First-principles data

[r2SCAN+D3(BJ)] Zr3S2Se4 in P-3m1: calculated lowest direct band-gap energy E_dir = 1.215 eV
[DFT-r2SCAN] face-centered cubic Ag, -0.75% (110) biaxial strain: DOS near E_F (about ±0.2 eV) = 0.256 states/eV per atom, Fermi-surface average of v_F = 14.77 10⁵ m/s, unscreened plasma energy averaged over polarisation directions = 9.364 eV, ρ_0λ averaged over transport directions = 8.486 10⁻¹⁶ Ω m², E_strained − E_unstrained = 0.867 meV atom⁻¹, ⟨σ_∥⟩ (tension positive) = -1.197 GPa; vs lab value: unstrained Ag (Fm-3m): plasma energy 9.2 eV (Drude fit with constant interband permittivity)
[rVV10] SnZn2Se4 in I-4: E_form = -0.51 eV per atom
[DFT-PBEsol] SnAg2BeTe4 in I-42m, under +1.5% shear between [100] and [001] (remark: without LO-TO splitting): highest Γ-point phonon frequency = 462 cm-1
[revTPSS] BiAu2Ni3 in P-6m2: DOS near E_F (about ±0.2 eV) = 0.868 states/eV per atom
[SevenNet-l3i5 (machine-learned potential)] Ag6TeSe6 in R-3m: cell volume per atom = 25.3 Å³ per atom
[DFT-PBEsol] AgSc2AsSe2 in I-4m2, +3% uniaxial strain along [100], other dimensions held: E_strained − E_unstrained = 5.467 meV atom⁻¹, σ_uniaxial (tensile > 0) = 2.159 GPa
[DFT-PBEsol] Cs3Fr3H2Br4 in C2/m: Θ_D (elastic) = 103.8 K
[HSE12s] CdCu2GeSSe3 in Cm, 1 GPa: calculated lowest direct band-gap energy E_dir = 1.289 eV
[DFT (LDA)] SnNi2Ta in Fm-3m: DOS near E_F (about ±0.2 eV) = 0.472 states/eV per atom, Fermi-surface average of v_F = 4.675 10⁵ m/s, VRH shear modulus G = 50.37 GPa, aggregate Young's modulus Y (VRH) = 140.2 GPa, elastic constant C11 = 242.3 GPa, elastic constant C12 = 201.6 GPa
[DFT-r2SCAN] ordered Sn0.5Ge0.5S0.5Se0.5 in R3m, +1.5% (0001) biaxial strain: unit-cell edge length a = 4.040 Å, lattice parameter c = 21.00 Å, density = 5.075 g/cc, mean NN distance = 2.697 Å, d_min(Ge–first shell) = 2.678 Å, longest Ge bond length in the first coordination shell = 3.062 Å
[DFT-PBEsol] LiNbO3-type FeTiO3: E_form = -2.24 eV per atom; vs lab value: FeTiO3 (R-3): formation enthalpy -1246.4 kJ/mol, or -2.5836 eV/atom (298 K)